Calculated properties

Cu4Zn3 (space group R-3), Ga substituting for Zn, 1 in 12 by GGA-PBEsol => substitution energy -0.1 eV
In5GaAs2Sb4 (space group Cm, monoclinic) by r²SCAN => calculated occupied-unoccupied gap 0.000 eV
Co2Ni3Cu (space group P4/mmm) by MS0 => magnetic moment per atom 1.0 μ_B/atom
BaYBi (space group I4/mmm, tetragonal) by MVS => calculated band gap 0.0 eV
In2BAs3 (space group P3m1, trigonal), V_{As}^0 center (site 1 of 6), 48-atom supercell, referenced to the pure elements by r²SCAN => ΔEf 2.1 eV
Sr2CaI6, Se_{I} center (next to 2 Ca and 1 Sr) in a sheet, 1 of 18 replaced by GGA-PBEsol => calculated largest spacing between adjacent energy levels near the Fermi level 2.623 eV, calculated occupied-unoccupied gap 0.769 eV
chromium diphosphide (CrP2), (100)-oriented film, thickness ≈ 7 Å, W substituted for the outermost Cr by DFT-LDA => density of states within about 0.2 eV of the Fermi energy 0.544 states/eV per atom
CaAu2GaAl (space group I-4m2, tetragonal) by GGA-PBEsol (remark: without LO-TO splitting) => highest Γ-point phonon frequency 257 cm⁻¹
HfTiSnS6 (space group Cm, monoclinic) by DFT-LDA => calculated band gap 0.4 eV
MoNbSe4 (space group Pmma, orthorhombic) by r²SCAN => density of states within about 0.4 eV of the Fermi energy 0.529 states/eV per atom
Ta2RuPt (space group I4/mmm, tetragonal), (100)-oriented surface, 6.1 Å slab by HISS+SOC (remark: doubtful: it includes the strain energy of another functional's geometry) => surface energy per unit area 3.2 J m⁻²
Be2In4SiGeN8 (space group Amm2, orthorhombic) by HSE => mean interatomic distance between germanium and its 4 nearest neighbouring atoms 1.881 Å
TiWCr2N2 (space group P4mm, tetragonal), S_{N} center (next to 1 Cr, 1 Ti and 4 W), 1 of 8 replaced by vdW-DF-cx (remark: doubtful: it includes the strain energy of another functional's geometry) => substitution energy 4.2 eV
Au5In2 (space group C2/c, monoclinic), (100)-oriented surface, 13.1 Å slab by HISS => calculated band gap 0.0 eV
SrAl2Te4 (space group P4/nbm, tetragonal) by DFT-LDA => calculated Eg (direct) 1.584 eV
BaSr2CaTe4 (space group P2/m, monoclinic), Cl_{Te} center (next to 2 Ba, 1 Ca and 3 Sr), 1 of 16 replaced by mBEEF (remark: doubtful: it includes the strain energy of another functional's geometry) => substitution energy 0.0 eV
HgPbO3 (space group R-3), (11-20) surface, 11.6 Å film by MS1 => ionization potential (IP) 6.6 eV
Mg3RhAg2 (space group P4/mmm, tetragonal), (101)-oriented surface, 9.1 Å slab by r²SCAN => work function Φ 3.8 eV
W4MoS7Se3 (space group Cm) by r²SCAN+D3(BJ) => calculated Eg (direct) 1.781 eV
Hf2TiNbN4 (space group R3m, rhombohedral) by MACE-MPA-0 (machine-learned potential) => frequency of the lowest Γ-point optical mode (negative values denote imaginary frequencies) 83.59 cm⁻¹
Y3PtAl3Si2 (space group P-62m) by r²SCAN => E_f -1.0 eV atom⁻¹
HfRhAs (space group Pnma, orthorhombic), (001)-oriented surface, 11.3 Å slab by MGGAC => density of states within about 0.2 eV of the Fermi energy 0.350 states/eV per atom
Ba2HgPSb (space group P21/m), (010) surface, 11.7 Å film by HSE => calculated Eg (direct) 1.088 eV
InGaSSe2 (space group R3m, rhombohedral), free-standing 2D crystal, 1 ML by HSEsol => calculated band gap 1.3 eV
VMoRu (space group P4/nmm), (100) surface, 7.5 Å film by HSEsol => calculated band gap 0.0 eV
V2W7 (space group P-3m1), (10-10) surface, 15.2 Å film by r²SCAN => work function Φ 4.2 eV
Cd4S3Te (space group Cm), (010) surface, 8.5 Å film by HSE => calculated Eg (direct) 2.546 eV
YClBr2 (space group C2/m, monoclinic) by HLE17 => calculated band gap 4.3 eV
Hf2GaC (space group P63/mmc, hexagonal), (11-20)-oriented surface, 4.9 Å slab by GGA-PBEsol => surface energy per unit area 2.5 J m⁻²
InGa2TeSe2 (space group P1, triclinic) by r²SCAN+D3(BJ) => a-axis length 3.939 Å, unit-cell parameter b 8.708 Å, unit cell dimension c 10.44 Å
LiZnPO4 (space group I-4) by GGA-PBEsol => frequency of the lowest Γ-point optical mode (negative values denote imaginary frequencies) 167.8 cm⁻¹, average electronic part of the relative permittivity 2.734, long-wavelength index of refraction (isotropic average) 1.654, birefringence (ne − no) 0.021
Cd6ZnS4Se3 (space group R3m, rhombohedral), P_{S} center (site 3 of 4), 1 of 12 replaced by MACE-MPA-0 (machine-learned potential) => substitution energy 1.3 eV